Computed values

formula & symmetry & method & result \\
\hline
GeNNb₃ & Cmcm, No. 63 & DFT (r2SCAN) & C11 333 GPa; C12 155 GPa; C13 176 GPa; C22 308 GPa; C23 164 GPa; C33 422 GPa \\
C₂₄H₁₈Cl₄N₂O₈ & P1̄, No. 2 & r2SCAN+rVV10 & hole effective mass along [100] 9.5 m_0 \\
BClF₄Hg & C2/m, No. 12 & r2SCAN+rVV10 & formation energy per atom -2.29 eV/atom \\
BaGa₄Te₇ & Pmn2₁, No. 31 & r2SCAN+rVV10 & ΔE_hull 24 meV per atom; E_coh 3.34 eV/atom; density 5.53 g/cc; formation enthalpy with spin-orbit coupling -0.672 eV/atom \\
La2Ru2Ge2B & C2/m & DFT (r2SCAN) & Re ε_r at 633 nm wavelength 9.1; Im(ε) at 633 nm 17 \\
InSSc₂ & R3̄m, No. 166 & DFT (r2SCAN) & spectral extent of optical hyperbolicity 0.00 eV; mean interband ε″ (800–2500 nm) 25 \\
Cl₁₅CoHf₆ & Im3̄m, No. 229 & DFT (r2SCAN) & splitting of the top two valence bands 0.00 eV \\
Ag₂BiLaO₂Se₂ & P4mm, No. 99 & r2SCAN + SOC & valence-band spin-splitting energy 0.00 meV; spin splitting Δ_CB 21 meV; coefficient α of the linear-in-k spin splitting in the conduction band 0.66 eV Å \\
C₃₀H₂₆Cu₃N₄O₁₀ & P1̄, No. 2 & r2SCAN+rVV10 & C11 33.1 GPa; C12 9.4 GPa; C13 10.7 GPa; C22 14.7 GPa; C23 7.0 GPa; C33 13.3 GPa \\
NbSc₆Te₂ & P6̄2m, No. 189 & DFT (r2SCAN) & perceptual lightness L* 78; a* coordinate in CIELAB color space -1; colour coordinate b* 10; CIE 1976 a,b chroma 10 \\
Ag₂O₇Se₂ & C2/m, No. 12 & DFT (r2SCAN) & conduction-band effective mass 0.43 m_0 \\
zirconium(IV) nitride & R3̄m, No. 166 & DFT (r2SCAN) & splitting of the top two valence bands 1.16 eV \\